{"formula": "LiNp₄O₁₂", "sg": "P1̄, triclinic", "xc": "HSE06", "computed minimum direct band gap [eV]": 2.94}
{"formula": "Cs₂ZnCoO₄", "sg": "Fddd, orthorhombic", "xc": "r2SCAN+U", "electron mass parallel to the c-axis [mₑ]": 17, "a-axis electron effective mass [mₑ]": 25}